Computed values

Q: What does strained cells' stresses (r2SCAN+rVV10) give for kesterite-type copper zinc silicon sulfide?
A: The longitudinal modulus used as AMSET input is 142 GPa.

Q: What does r2SCAN+D4 give for Sb4 Se3 Te3 [#160]?
A: The modulus of elasticity in shear is 19 GPa and the modulus of elasticity is 47 GPa.